Calculated properties

trigonal Mo₂VSe₂Te₄ in P3m1, +2% biaxial (0001) strain at constant perpendicular cell length by vdW-DF2 => largest local magnetic moment (spin contribution) 1.256 μB, strain energy Es 7.523 meV atom⁻¹, average in-plane normal stress (+ tensile, − compressive) 2.061 GPa
TiV2NbO8 in C222 by HSE06 => largest local magnetic moment (spin contribution) 1.468 μB